compound & symmetry & system & method & result \\
\hline
CuZn$_5$O$_6$ & P3m1 & +0.75% shear, axes [11$\bar{2}$0] and [0001] & PBEsol & ⟨d$_{NN}$⟩ 1.962 Å; shortest center-to-vertex distance in the O coordination polyhedron 1.946 Å; first-shell O bond distance (max.) 2.003 Å \\
RbSr$_2$AsI$_2$ & P$\bar{6}$m2 & - & HSE06@PBE & calculated bandgap energy 1.51 eV \\